Y6GaAs2Se3 in C2/m, No. 12, neutral V_Y center (next to 2 As, 1 Ga and 3 Se), supercell of 36 atoms
functional: DFT (LDA)
density of states within about 0.4 eV of the Fermi level: 0.321 states/eV per atom

BaP2O4H4 in Ccce, No. 68, neutral Cu_i center, pure-element reservoirs, 44-atom supercell
functional: r2SCAN+rVV10
formation energy: 3.73 eV

6R-TaS2, As_Ta center (site 2 of 2), substitution level 1/8
functional: HSE06+D3(BJ)
density of states within about 0.4 eV of the Fermi level: 0.244 states/eV per atom

Cd2ZnSeSTe in Cm, No. 8
functional: MACE-MPA-0 (machine-learned potential)
bulk modulus: 41 GPa

WMoSeTe3, neutral V_W center in a sheet, supercell of 36 atoms
functional: HISS
remark: doubtful
electron affinity: 4.88 eV

Li4TeO5 in P-1, No. 2, F_O center (site 5 of 5), substitution level 1/20
functional: SevenNet-l3i5+D3(BJ) (machine-learned potential)
substitution energy: -0.77 eV

RaWF6 in R-3m, No. 166, (11-20) surface plane, t_film = 7.6 Å
functional: r2SCAN+SOC
ionization potential: 3.62 eV

AlTiNbO6 in Cc, No. 9, Ge_Al center, substitution level 1/4
functional: BEEF-vdW
net spin moment of the cell: 1 μB
largest spin moment on one atom: 0.630 μB

Sc6InS4 in P2_1/m, No. 11, neutral In_i center, supercell of 44 atoms
functional: DFT-PBEsol
density of states within about 0.4 eV of the Fermi level: 0.562 states/eV per atom

BaPd3Ge in Imma, No. 74, Ga_Ge center, substitution level 1/6
functional: DFT (r2SCAN)
substitution energy: -0.05 eV

LaRhAsF in P4/nmm, No. 129, (101) surface plane, t_film = 10.9 Å
functional: DFT (LDA)
density of states within about 0.2 eV of the Fermi level: 0.334 states/eV per atom

TiCr2Mn in F-43m
functional: DFT-PBEsol
density of states within about 0.4 eV of the Fermi level: 0.718 states/eV per atom

BaCu2Si in P6_3/mmc, No. 194, (10-10) surface plane, t_film = 7.2 Å
functional: DFT (r2SCAN)
surface energy: 1.04 J/m²

ScAlTa2O8 in Cmmm, (100) surface, 9.7 Å film
functional: hybrid DFT (HSE06)
theoretical band gap: 1.56 eV

LaVO4 in P4/nbm, No. 125, (100) surface plane, t_film = 11.5 Å
functional: r2SCAN+rVV10
surface energy: 0.69 J/m²

V3Mo3B4 in C2, No. 5, Ti_V center (6-fold site), substitution level 1/9
functional: r2SCAN+rVV10
density of states within about 0.4 eV of the Fermi level: 0.398 states/eV per atom

ZrTiSe4 in P2/m, No. 10, Ge_Se center (next to 2 Ti and 1 Zr), substitution level 1/16
functional: rVV10
density of states within about 0.4 eV of the Fermi level: 0.434 states/eV per atom

SrMgIn2Al in I-4m2, No. 119, neutral V_Al center, pure-element reservoirs, 25-atom supercell
functional: DFT (LDA)
remark: doubtful: it includes the strain energy of another functional's geometry
formation energy: 1.41 eV

MgHfNiCu in F-43m, No. 216
functional: DFT-PBEsol
density of states within about 0.4 eV of the Fermi level: 0.655 states/eV per atom

Zn3Se2Te in C222, Fe substituting for Zn (next to 3 Se and 1 Te), 1 in 12
functional: r2SCAN+rVV10
net spin moment of the cell: 4 μB
largest spin moment on one atom: 3.430 μB

Nb5Al in C2/m, No. 12, Cd_Al center, substitution level 1/4
functional: DFT (r2SCAN)
lattice constant a: 4.527 Å
lattice constant b: 13.67 Å
lattice constant c: 3.450 Å
mean distance from the doped site to its 14 nearest neighbours: 3.064 Å
change in volume per atom: 0.825 %

Hf3Ti3Mo2N8 in P2/m, No. 10
functional: PET-OMat-S (machine-learned potential)
shear modulus (Hill average): 114.2 GPa
Young's modulus (Hill average): 300.1 GPa
highest zone-centre vibration of the computed cell: 602.8 cm⁻¹
Poisson's ratio (Hill average): 0.313
longitudinal speed of sound in a polycrystal: 6.598 km/s
transverse speed of sound in a polycrystal: 3.440 km/s

In2TeSe in Cm, No. 8
functional: HSE06+D3
mean spacing of the layers: 5.109 Å

LiCu3MnS4 in P-43m, neutral Cu-on-Mn antisite, 36-atom cell
functional: DFT (r2SCAN)
remark: doubtful: the average over energy may be far from the value at the Fermi level itself, and can even change the other way
density of states within about 0.4 eV of the Fermi level: 0.521 states/eV per atom
spin polarisation near the Fermi level: 48.89 %

BiNbO4 in I4_1/a, No. 88, (001) surface plane, t_film = 8.4 Å
functional: r2SCAN+rVV10
electron affinity: 4.17 eV

ScCu2O4 in I4_1/a, No. 88, neutral V_Sc center, supercell of 28 atoms
functional: DFT (r2SCAN)
mean outward shift of the defect site's first shell of neighbours: 0.204 Å
largest shift of a host atom: 0.267 Å

LaCoC2 in Amm2, No. 38, (010) surface plane, t_film = 11.3 Å
functional: DFT-PBEsol
work function: 3.60 eV

GaBNP in P3m1, No. 156, (11-20) surface plane, t_film = 9.5 Å
functional: HSE12s+SOC
electron affinity: 3.43 eV

MgO8Cl2 in P2_1/c, No. 14, S_O center (site 4 of 4), substitution level 1/32
functional: TM
remark: doubtful: it includes the strain energy of another functional's geometry
substitution energy: 2.72 eV

Cu2TeS in P2_1, No. 4
functional: DFT-PBEsol
lattice constant a: 4.007 Å
lattice constant b: 7.926 Å
lattice constant c: 5.344 Å
density: 6.050 g/cm³
mean distance to the nearest neighbour: 2.310 Å
mean distance from Te to its 4 nearest neighbours: 2.548 Å

TiIr2Ga in I4/mmm
functional: WC
density of states within about 0.2 eV of the Fermi level: 0.254 states/eV per atom
mean Fermi velocity: 7.248 10⁵ m/s

YZr3C2S2 in P3m1, (11-20) surface, 5.2 Å film
functional: hybrid DFT (HSE06)
density of states within about 0.2 eV of the Fermi level: 0.437 states/eV per atom